When a substrate-free ZrO2 film 6 cation layers thick, cut parallel to the (100) plane of the non-polar Pbcn crystal (indexed on a 5.0 × 5.6 × 5.2 Å cell, at +1.5% biaxial strain, bare) is calculated with PBEsol on r2SCAN+rVV10 geometries (remark: not checked against measurements), the E_bulk(parent crystal, same strain) − E_bulk(monoclinic P21/c, unstrained) is 162.1 meV per cation.